w-AlN, Cl-on-N substitution, charge +1, spin 1/2, about Cs symmetry, nucleus: N with 4 Al at 1.85 to 1.93 Å, 1.85 Å from the atom with the most spin, mean of 2 alike by HSE06 → smallest-magnitude principal value of the ¹⁴N hyperfine tensor 30.4 MHz, ¹⁴N A-tensor eigenvalue of intermediate magnitude 30.7 MHz, largest-magnitude principal component of the nitrogen-14 hyperfine interaction 37.6 MHz, core spin-polarisation contribution to the ¹⁴N Fermi contact term -1.62 MHz
wurtzite GaN (P63mc), O on N's site next to a vacancy of Ga, charge 0, spin 1, about Cs symmetry, nucleus: N with 3 Ga at 1.92 to 1.93 Å, with the most spin, mean of 2 alike by HSE06 (remark: the ground state is unsure) → smallest-magnitude principal value of the ¹⁴N hyperfine tensor -0.79 MHz, ¹⁴N A-tensor eigenvalue of intermediate magnitude -0.93 MHz, largest-magnitude principal component of the nitrogen-14 hyperfine interaction 56.2 MHz, core spin-polarisation contribution to the ¹⁴N Fermi contact term -19.4 MHz
β-Si3N4 (P63/m), interstitial Fe, charge 0, spin 1, about S6 symmetry, nucleus: N with 3 Si at 1.74 to 1.75 Å, 2.48 Å from the atom with the most spin, mean of 6 alike by HSE06 → smallest-magnitude principal value of the ¹⁴N hyperfine tensor 1.24 MHz, ¹⁴N A-tensor eigenvalue of intermediate magnitude 1.29 MHz, largest-magnitude principal component of the nitrogen-14 hyperfine interaction 3.39 MHz, core spin-polarisation contribution to the ¹⁴N Fermi contact term -0.23 MHz
Si2N2O (Cmc21), vacancy of O next to a vacancy of O, charge +1, spin 1/2, about Cs symmetry, nucleus: N with 3 Si at 1.69 to 1.78 Å, 1.69 Å from the atom with the most spin, mean of 2 alike by HSE06 (remark: this charge is never the stable one) → smallest-magnitude principal value of the ¹⁴N hyperfine tensor 9.77 MHz, ¹⁴N A-tensor eigenvalue of intermediate magnitude 9.97 MHz, largest-magnitude principal component of the nitrogen-14 hyperfine interaction 19.2 MHz, core spin-polarisation contribution to the ¹⁴N Fermi contact term -2.85 MHz